Calculated properties

In the lab, unstrained Mn4N (perovskite type, Pm-3m) shows an ordered moment of 3.85 μB (for Mn, Mn(e) site, antiparallel to Mn(f)). r2SCAN predicts that Mn4N (tetramanganese nitride) (#221) (uniaxial [111] strain of -1.6%) has a density of states within about 0.2 eV of the Fermi level of 0.842 states/eV per atom, a spin polarisation near the Fermi level of -59.65 % and a largest spin moment on one atom of 3.961 μB.
HSE06 predicts that In2Sn5 (#166) (remark: doubtful) has a density of states within about 0.2 eV of the Fermi level of 0.611 states/eV per atom.
HSE06 gives Ir4MgZnAl2 (#139) a density of states within about 0.2 eV of the Fermi level of 0.195 states/eV per atom.
rev-vdW-DF2 predicts that Al2CuGeO5 (#156) (remark: doubtful: the cells may be in different spin or electronic states, so their differences needn't come from the stated change) has a density of states within about 0.2 eV of the Fermi level of 0.430 states/eV per atom.
r2SCAN gives Ni5CuAl4 (#123) (remark: doubtful) a density of states within about 0.2 eV of the Fermi level of 0.480 states/eV per atom.
r2SCAN gives TiTaV2C4 (#12) (fixed HfTaV2C4 cell) a density of states within about 0.2 eV of the Fermi level of 0.480 states/eV per atom.
EV93 gives Co2IrPd (#11) a density of states within about 0.2 eV of the Fermi level of 1.048 states/eV per atom, a spin polarisation near the Fermi level of -32.86 % and a largest spin moment on one atom of 1.919 μB.
PBEsol+SOC predicts that MnRhNiAl (Pmmm) has a density of states within about 0.2 eV of the Fermi level of 0.394 states/eV per atom, a largest spin moment on one atom of 3.474 μB and a largest orbital moment on one atom, in size of 0.022 μB.
HSE06 predicts that Ni2CuSn (#225) has a density of states within about 0.2 eV of the Fermi level of 0.355 states/eV per atom and a mean Fermi velocity of 9.471 10⁵ m/s.
PBEsol gives Ta4IrCu3 (#47) (uniaxial [010] strain of +1.5%) a density of states within about 0.2 eV of the Fermi level of 0.728 states/eV per atom, an energy relative to the unstrained cell of 1.019 meV/atom and a uniaxial stress, positive in tension of 1.622 GPa.
r2SCAN predicts that CoNi3Sn2 (#164) (under biaxial strain of -3.6% in the (0001) plane, other dimensions fixed) has a density of states within about 0.2 eV of the Fermi level of 0.599 states/eV per atom, an energy relative to the unstrained cell of 54.26 meV/atom and a mean in-plane stress, positive in tension of -19.47 GPa.
PBEsol predicts that ordered Ni3Zn0.5Cd0.5 (#187) has a density of states within about 0.2 eV of the Fermi level of 1.112 states/eV per atom, a spin polarisation near the Fermi level of -52.54 % and a largest spin moment on one atom of 0.389 μB.
rVV10 predicts that Ni2Se (#63) (uniaxial [001] strain of -1%) has a density of states within about 0.2 eV of the Fermi level of 1.203 states/eV per atom, an energy relative to the unstrained cell of 0.402 meV/atom and a uniaxial stress, positive in tension of -0.874 GPa.
AM05 gives V2Si (#140) (fixed Ta2Si cell) a density of states within about 0.2 eV of the Fermi level of 1.208 states/eV per atom.
LDA predicts that SnIn2GeP4 (#42) has a density of states within about 0.2 eV of the Fermi level of 0.126 states/eV per atom.
MS-B86bl predicts that eta-AuSn4 (#68) (uniaxial [100] strain of +1.2%) has a density of states within about 0.2 eV of the Fermi level of 0.444 states/eV per atom.
HSE06 gives Ti3Ru (#223) a density of states within about 0.2 eV of the Fermi level of 0.991 states/eV per atom.
HSE06 gives AlNi5 (Cmmm) a density of states within about 0.2 eV of the Fermi level of 0.236 states/eV per atom, a spin polarisation near the Fermi level of -9.80 % and a largest spin moment on one atom of 0.797 μB.
rev-vdW-DF2 predicts that HfTiVSe6 (#8) (uniaxial [010] strain of +3%, laterally clamped) has a density of states within about 0.2 eV of the Fermi level of 0.582 states/eV per atom, a spin polarisation near the Fermi level of 74.83 %, a largest spin moment on one atom of 1.181 μB, an energy relative to the unstrained cell of 6.244 meV/atom and a uniaxial stress, positive in tension of 2.927 GPa.
vdW-DF2 predicts that NiH3 (R-3c) has a density of states within about 0.2 eV of the Fermi level of 0.177 states/eV per atom.
r2SCAN predicts that CoNi3SiGe (#156) has a density of states within about 0.2 eV of the Fermi level of 0.563 states/eV per atom.
SCAN gives AlB3Sb4 (#160) a density of states within about 0.2 eV of the Fermi level of 0.091 states/eV per atom.
r2SCAN predicts that cubic perovskite BaNbO3 (-1% (110) biaxial strain) has a density of states within about 0.2 eV of the Fermi level of 0.248 states/eV per atom, an energy relative to the unstrained cell of 2.994 meV/atom and a mean in-plane stress, positive in tension of -3.343 GPa.
HISS gives UCo4Al (#216) a density of states within about 0.2 eV of the Fermi level of 0.511 states/eV per atom.
PBEsol predicts that CuGe (Immm) has a density of states within about 0.2 eV of the Fermi level of 0.330 states/eV per atom and a mean Fermi velocity of 8.058 10⁵ m/s.
WC predicts that AuPd2CuSn2 (#156) (uniaxial [1-100] strain of +1%) has a density of states within about 0.2 eV of the Fermi level of 0.327 states/eV per atom.
r2SCAN-L predicts that Cr8Al (#139) has a density of states within about 0.2 eV of the Fermi level of 0.733 states/eV per atom.
r2SCAN+D3(BJ) gives K2Na2CuPdS4 (Cm) a density of states within about 0.2 eV of the Fermi level of 0.269 states/eV per atom.
r2SCAN+D4 gives MgZn2 (#15) a density of states within about 0.2 eV of the Fermi level of 0.245 states/eV per atom.
r2SCAN gives Cu3AuSn6 (#166) (uniaxial [0001] strain of -1%) a density of states within about 0.2 eV of the Fermi level of 0.382 states/eV per atom, an energy relative to the unstrained cell of 0.560 meV/atom and a uniaxial stress, positive in tension of -0.851 GPa.
LDA gives LaMnSiN (#129) (uniaxial [001] strain of -3.6%, laterally clamped) a density of states within about 0.2 eV of the Fermi level of 0.420 states/eV per atom, a spin polarisation near the Fermi level of 30.19 %, a largest spin moment on one atom of 1.168 μB, a magnetocrystalline anisotropy (positive for an easy axis) of 0.037 meV/atom, a magnetocrystalline anisotropy per volume (positive for an easy axis) of 0.411 MJ/m³ and an orbital moment of the most magnetic element of 0.038 μB.
PBEsol predicts that Ni6Ga2In (C2/m) (on the lattice of Ni6Ga2Al) has a density of states within about 0.2 eV of the Fermi level of 0.746 states/eV per atom.